Within GFN1-xTB (tight binding), InGaAlP3 (Cm) (+1.6% biaxial strain in the (100) plane) is found to have a V/N of 23.6 Å3/atom. HfTe2 (P-3m1) was studied in LDA, where its V/N equals 27.4 Å3/atom. ScGa4Al3N8 (Pm) (-1% uniaxial strain along [100]) was studied in PET-OMat-S (machine-learned potential), where its V/N equals 11.6 Å3/atom. Within LDA, GeSiN2O (P21) (+1.2% biaxial strain in the (001) plane) is found to have a V/N of 12.9 Å3/atom.